Simulation summary

AlIn5P3As3 [Cm] by DFT-PBE -> calculated band gap 0.16 eV
rock-salt LaSe [Fm-3m], (110) surface, 10.6 Å film by DFT-r2SCAN -> density of states within about 0.2 eV of the Fermi level 0.750 states/eV per atom
ordered Sn0.75Ge0.25C, 2D slab by SevenNet-0 (machine-learned potential) -> mean in-plane Young's modulus of the sheet 76.48 N/m
face-centered cubic gold, (111) surface, 4.7 Å film by MS2 -> density of states within about 0.2 eV of the Fermi level 0.308 states/eV per atom
Cd2HgS2Se [Cm] by Stillinger-Weber (force field) -> volume 25.9 Å³/atom
Be4La2YScO10 [P1] by DFT (LDA) (remark: doubtful) -> hole mass (harmonic mean over directions) 1.354 m_e
zincblende gallium bismuthide [F-43m, cubic] by DFT-r2SCAN -> density of states within about 0.4 eV of the Fermi level 0.079 states/eV per atom
Be3Y2As4 [P-6m2, hexagonal] by DFT-PBEsol (remark: doubtful) -> density of states within about 0.4 eV of the Fermi level 0.198 states/eV per atom
TiSiN2O [P1], neutral Si-on-Ti antisite, 30-atom cell, from the pure elements by DFT-PBE (remark: doubtful: it includes the strain energy of another functional's geometry) -> defect formation energy 0.47 eV
ordered Mg0.25Cd0.25Zn0.125Hg0.375Te [Cm, monoclinic] by PET-MAD-S 1.6 (machine-learned potential) -> volume 34.0 Å³/atom
ZrSnS4 [P2/m, monoclinic], 2D slab, 4 layers by PET-MAD-S 1.6+D3(BJ) (machine-learned potential) -> cleavage energy 0.34 J/m2
Hf5ZrN6 [P-6m2, hexagonal] by rSCAN -> density of states within about 0.4 eV of the Fermi level 0.235 states/eV per atom